DFT results

We ran HISS on the point defect Al_Sc in cubic Sc₂O₃ (Sc site with 6 O ligands, mean bond length 2.12 Å, net spin moment 1 μB when the charge is +1 and 0 μB when it is 0, metastable geometry at charge +1) (remark: such values missed their lab check) and found that its effective mode energy in charge state +1, one-dimensional +1/0 configuration coordinate is 45 meV, its relaxation energy in charge state 0, from the equilibrium geometry of charge state +1 is 1.64 eV, its Huang–Rhys factor in charge state 0, starting from the geometry of charge state +1 is 30, its effective mode energy in charge state 0, one-dimensional +1/0 configuration coordinate is 52 meV and its PL band width W(0 K) for electron capture by the +1 state is 0.69 eV.
When the point defect Zn_Zr in m-ZrO₂ (net magnetization 1 μB (q = -1), 0 μB (q = -2)) is calculated with r2SCAN (remark: one charge is never the lowest (negative U); such values missed their lab check), the effective mode energy in charge state -1, one-dimensional -1/-2 configuration coordinate is 28 meV, the relaxation energy in charge state -2, from the equilibrium geometry of charge state -1 is 1.10 eV, the Huang–Rhys factor in charge state -2, starting from the geometry of charge state -1 is 26, the effective mode energy in charge state -2, one-dimensional -1/-2 configuration coordinate is 36 meV and the PL band width W(0 K) for electron capture by the -1 state is 0.59 eV.
We ran HSE06 on Fe on Si's site in Si2N2O (Cmc21) (net spin 3 μB at charge +1 and 4 μB at charge 0) (remark: the spin is unsure; such values missed their lab check) and found that its effective mode energy in charge state +1, one-dimensional +1/0 configuration coordinate is 49 meV, its relaxation energy in charge state 0, from the equilibrium geometry of charge state +1 is 0.72 eV, its Huang–Rhys factor in charge state 0, starting from the geometry of charge state +1 is 10, its effective mode energy in charge state 0, one-dimensional +1/0 configuration coordinate is 56 meV and its PL band width W(0 K) for electron capture by the +1 state is 0.59 eV.
We ran HSE06 on the point defect Ni_Ti in rutile TiO₂ (P4₂/mnm) (net magnetization 1 μB (q = +1), 0 μB (q = 0)) (remark: one charge is never the lowest (negative U); the spin is unsure; the same atoms are lower as another defect; depends on the cell's size; such values missed their lab check) and found that its effective mode energy in charge state +1, one-dimensional +1/0 configuration coordinate is 30 meV, its relaxation energy in charge state 0, from the equilibrium geometry of charge state +1 is 1.07 eV, its Huang–Rhys factor in charge state 0, starting from the geometry of charge state +1 is 29, its effective mode energy in charge state 0, one-dimensional +1/0 configuration coordinate is 31 meV and its PL band width W(0 K) for electron capture by the +1 state is 0.47 eV.
We ran r2SCAN on the Al_Ga–V_Zn complex in InGaZnO₄ (P2/m) (cation-ordered structure, total magnetic moment 0 μB for q = 0 and 1 μB for q = -1, metastable configuration at q = 0) (remark: one charge is never the lowest (negative U); may be a broken-symmetry spin state; such values missed their lab check) and found that its effective mode energy in charge state 0, one-dimensional 0/-1 configuration coordinate is 24 meV, its relaxation energy in charge state -1, from the equilibrium geometry of charge state 0 is 0.34 eV, its Huang–Rhys factor in charge state -1, starting from the geometry of charge state 0 is 6.3, its effective mode energy in charge state -1, one-dimensional 0/-1 configuration coordinate is 30 meV and its PL band width W(0 K) for electron capture by the 0 state is 0.34 eV.
We ran r2SCAN on the Hᵢ–Oᵢ complex in zinc blende Si₀.₅Ge₀.₅ (ordered compound, not a random alloy, M_tot(q = +1) = 0 μB, M_tot(q = 0) = 1 μB, q = +1 in a local, not global, energy minimum) (remark: one charge is never the lowest (negative U); one vibration describes it poorly; such values missed their lab check) and found that its effective mode energy in charge state +1, one-dimensional +1/0 configuration coordinate is 37 meV, its Huang–Rhys factor in charge state 0, starting from the geometry of charge state +1 is 4.0, its effective mode energy in charge state 0, one-dimensional +1/0 configuration coordinate is 41 meV and its PL band width W(0 K) for electron capture by the +1 state is 0.03 eV.
When the Mg_Ga–Zn_Ga complex in wurtzite GaN (net magnetization 2 μB (q = 0), 1 μB (q = -1)) is calculated with HISS (remark: such values missed their lab check), the effective mode energy in charge state 0, one-dimensional 0/-1 configuration coordinate is 28 meV, the relaxation energy in charge state -1, from the equilibrium geometry of charge state 0 is 0.85 eV, the Huang–Rhys factor in charge state -1, starting from the geometry of charge state 0 is 19, the effective mode energy in charge state -1, one-dimensional 0/-1 configuration coordinate is 40 meV and the PL band width W(0 K) for electron capture by the 0 state is 0.48 eV.
We ran HSE06 on In on Hf's site in HfO2 (Pca21) (net spin 1 μB at charge 0 and 0 μB at charge -1) (remark: the same atoms are lower as another defect; such values missed their lab check) and found that its effective mode energy in charge state 0, one-dimensional 0/-1 configuration coordinate is 25 meV, its relaxation energy in charge state -1, from the equilibrium geometry of charge state 0 is 1.46 eV, its Huang–Rhys factor in charge state -1, starting from the geometry of charge state 0 is 43, its effective mode energy in charge state -1, one-dimensional 0/-1 configuration coordinate is 30 meV and its PL band width W(0 K) for electron capture by the 0 state is 0.60 eV.
We ran r2SCAN on the point defect Na_Ga in monoclinic Ga₂O₃ (Ga site with O coordination number 6 and average bond distance 2.00 Å, supercell moment 2 μB for charge +2, 1 μB for charge +1) (remark: one charge would lose its carrier to a band; such values missed their lab check) and found that its effective mode energy in charge state +2, one-dimensional +2/+1 configuration coordinate is 26 meV, its relaxation energy in charge state +1, from the equilibrium geometry of charge state +2 is 0.72 eV, its Huang–Rhys factor in charge state +1, starting from the geometry of charge state +2 is 19, its effective mode energy in charge state +1, one-dimensional +2/+1 configuration coordinate is 28 meV and its PL band width W(0 K) for electron capture by the +2 state is 0.47 eV.
We ran r2SCAN on Cd on Ti's site in tetragonal SrTiO3 (I4/mcm) (net spin 0 μB at charge 0 and 1 μB at charge -1) (remark: one charge is never the lowest (negative U); one vibration describes it poorly; depends on the cell's size; may include a distortion of the host itself; such values missed their lab check) and found that its effective mode energy in charge state 0, one-dimensional 0/-1 configuration coordinate is 58 meV and its effective mode energy in charge state -1, one-dimensional 0/-1 configuration coordinate is 21 meV.
When the point defect Co_Hf in zircon-type HfSiO₄ (net magnetization 6 μB (q = +1), 5 μB (q = 0)) is calculated with DD-r²SCAN (remark: the same atoms are lower as another defect; the spin is unsure; such values missed their lab check), the effective mode energy in charge state +1, one-dimensional +1/0 configuration coordinate is 30 meV, the relaxation energy in charge state 0, from the equilibrium geometry of charge state +1 is 1.48 eV, the Huang–Rhys factor in charge state 0, starting from the geometry of charge state +1 is 37, the effective mode energy in charge state 0, one-dimensional +1/0 configuration coordinate is 34 meV and the PL band width W(0 K) for electron capture by the +1 state is 0.58 eV.
When the O_N–Oᵢ complex in β-Si₃N₄ (N site with Si coordination number 3 and average bond distance 1.73 Å, supercell moment 1 μB for charge 0, 0 μB for charge -1) is calculated with HSE06 (remark: such values missed their lab check), the effective mode energy in charge state 0, one-dimensional 0/-1 configuration coordinate is 40 meV, the relaxation energy in charge state -1, from the equilibrium geometry of charge state 0 is 1.43 eV, the Huang–Rhys factor in charge state -1, starting from the geometry of charge state 0 is 32, the effective mode energy in charge state -1, one-dimensional 0/-1 configuration coordinate is 41 meV and the PL band width W(0 K) for electron capture by the 0 state is 0.56 eV.
We ran HSE06 on Al on Si's site next to As on Si's site in alpha-quartz SiO2 (P3221) (net spin 1 μB at charge +1 and 0 μB at charge 0) (remark: such values missed their lab check) and found that its effective mode energy in charge state +1, one-dimensional +1/0 configuration coordinate is 34 meV, its relaxation energy in charge state 0, from the equilibrium geometry of charge state +1 is 1.30 eV, its Huang–Rhys factor in charge state 0, starting from the geometry of charge state +1 is 23, its effective mode energy in charge state 0, one-dimensional +1/0 configuration coordinate is 47 meV and its PL band width W(0 K) for electron capture by the +1 state is 0.71 eV.
When the point defect Ga_Ge in rutile GeO₂ (P4₂/mnm) (net magnetization 1 μB (q = 0), 0 μB (q = -1)) is calculated with HISS (remark: such values missed their lab check), the effective mode energy in charge state 0, one-dimensional 0/-1 configuration coordinate is 39 meV, the relaxation energy in charge state -1, from the equilibrium geometry of charge state 0 is 1.57 eV, the Huang–Rhys factor in charge state -1, starting from the geometry of charge state 0 is 32, the effective mode energy in charge state -1, one-dimensional 0/-1 configuration coordinate is 43 meV and the PL band width W(0 K) for electron capture by the 0 state is 0.66 eV.